Calculated properties

trigonal CaZrSiF₂ (space group P3m1)
functional: r2SCAN meta-GGA
ε_s: 31